Simulation summary

## AlMnSi [P4/nmm], (100) face, 9.5 Å film
DFT (PBEsol) results
surface energy: 2.0 J/m²

## L12 InMg$_3$
r2SCAN meta-GGA results
calculated band gap: 0.0 eV
measured: band gap = 0 eV (AuCu3 type, a metal, no gap)

## Ag2S3 [Fdd2], (010) surface, 12.3 Å film
PBEsol+D3 results
ionization potential: 5.2 eV

## Sn$_2$Pb$_3$Se$_4$Te [R3m]
HSE06 hybrid DFT results
calculated smallest direct gap: 0.489 eV